Simulation summary

## Li16Ta2ON8 (space group R-3), electrons
HSE06 with spin–orbit coupling results
S at carrier concentration 1e+18 cm⁻³ and T = 600 K: -640 μV K⁻¹
S at carrier concentration 1e+19 cm⁻³ and T = 600 K: -442 μV K⁻¹
S at carrier concentration 1e+20 cm⁻³ and T = 600 K: -248 μV K⁻¹
S at carrier concentration 1e+21 cm⁻³ and T = 600 K: -83 μV K⁻¹